{"formula": "Cs3NaZn2H8", "sg": "P-3m1", "xc": "r2SCAN shifted to the HSE06 gap", "refractive index extrapolated to infinite wavelength": 1.75, "clamped-ion dielectric permittivity ε(∞)": 3.08, "RI at 589 nm": 1.80, "long-wavelength birefringence": 0.015, "birefringence at 589 nm": 0.018, "Abbe no.": 24}
{"formula": "RbCrP2O7", "sg": "P21/c", "xc": "r2SCAN+U", "convex hull distance ΔE_hull [meV atom⁻¹]": 0.0, "mass per unit volume [g/cm^3]": 3.51}